DFT results

crystal & functional & remark & Ru-I distance (new bond in the first product) [Å] & Ru-I Mayer bond order (new bond in the first product) & Hirshfeld charge on the Ru in the first product [e] \\
\hline
vapor-phase ligand metathesis of RuCl4 with SiH2I2 giving RuCl3I and SiH2ClI & ωB97X-D3(BJ) & a ground state's spin is unsure & 2.47 & 1.24 & 0.44 \\